DFT results

r²SCAN gives Ga7AlSb2PAs5 (Pm, #6) (remark: doubtful: it includes the strain energy of another functional's geometry) an enthalpy of formation of -0.40 eV per atom. LDA gives In4N3Cl3 (Cm) (remark: doubtful: it includes the strain energy of another functional's geometry) an enthalpy of formation of -0.32 eV per atom.